Calculated properties

triclinic Ni₇CoSi₈ (space group P-1, no. 2) was studied in r2SCAN, where its (ρλ)_max (worst transport axis) equals 20.2 ×10⁻¹⁶ Ω m².
Au7Zn3Ga (space group C2/m) was studied in r2SCAN, where its (ρλ)_max (worst transport axis) equals 14.8 ×10⁻¹⁶ Ω m².
tetragonal GaRh₂Mg (space group P4/mmm, no. 123) was studied in r2SCAN, where its (ρλ)_max (worst transport axis) equals 11.6 ×10⁻¹⁶ Ω m².
Within r2SCAN, tetragonal Al₄Pd₅Ta (space group P4/mmm, no. 123) is found to have a (ρλ)_max (worst transport axis) of 13.3 ×10⁻¹⁶ Ω m².
Within r2SCAN, tetragonal Al₅Cu₂Hf (space group I4/mmm, no. 139) is found to have a (ρλ)_max (worst transport axis) of 23.8 ×10⁻¹⁶ Ω m².
V12Cr (space group R-3m) was studied in r2SCAN, where its (ρλ)_max (worst transport axis) equals 21.3 ×10⁻¹⁶ Ω m² and its current spin polarisation P equals -8 %.
Within r²SCAN+rVV10, TiTe2 (space group R-3m) is found to have a (ρλ)_max (worst transport axis) of 211 ×10⁻¹⁶ Ω m².
tetragonal Pd₁₄NbSb (space group P4/mmm, no. 123) was studied in r2SCAN, where its (ρλ)_max (worst transport axis) equals 15.2 ×10⁻¹⁶ Ω m².
hexagonal Al₃ZnY₃Ge₂ (space group P-62m, no. 189) was studied in r2SCAN, where its (ρλ)_max (worst transport axis) equals 29.8 ×10⁻¹⁶ Ω m².
Within r2SCAN, hexagonal Ga₅Co₂ (space group P6₃/mmc, no. 194) is found to have a (ρλ)_max (worst transport axis) of 66.1 ×10⁻¹⁶ Ω m².
Within r2SCAN, monoclinic Sn₅Ni₂ (space group C2/c, no. 15) is found to have a (ρλ)_max (worst transport axis) of 21.3 ×10⁻¹⁶ Ω m².
orthorhombic Sn₆NiCa₂ (space group Amm2, no. 38) was studied in r2SCAN, where its (ρλ)_max (worst transport axis) equals 65.4 ×10⁻¹⁶ Ω m².